Calculated properties

r2SCAN gives Cd_Zn (site 1 of 3) in Mg₂Zn₅O₇ (space group C2/m) (1 of 15 replaced) a ΔE_sub of 1.10 eV.
PET-OMat-S (machine-learned potential) predicts that Sn_Ga (8-fold site) in Ti₄VGa₃ (space group I4/mmm) (1 of 12 replaced) has a ΔE_sub of 0.51 eV.
AM05 predicts that Pd_W in tetragonal tungstic oxide (space group P4/ncc) (1 of 8 replaced) (remark: doubtful: it includes the strain energy of another functional's geometry) has a ΔE_sub of 10.57 eV.
MS2 gives P substituting for Ge in Si4C3Ge (space group Amm2) (1 in 4) (remark: doubtful: it includes the strain energy of another functional's geometry) a ΔE_sub of -1.84 eV.
PBEsol gives Re_Ge in Hf₃Ge₂ (space group P4/mbm) (1 of 12 replaced) a ΔE_sub of 2.44 eV.
PBEsol gives Al_Ni (site 2 of 2) in TiWNi₂Si₂ (space group P2₁/m) (1 of 8 replaced) a ΔE_sub of 1.13 eV.
r2SCAN predicts that Bi substituting for Sb (site 1 of 2) in Sc8SnSb5 (space group I-4) (1 in 10) has a ΔE_sub of 0.66 eV.
optB88-vdW gives I_Te (site 1 of 2) in mitrofanovite Pt₃Te₄ (1 of 16 replaced) (remark: doubtful: it includes the strain energy of another functional's geometry) a ΔE_sub of 0.16 eV.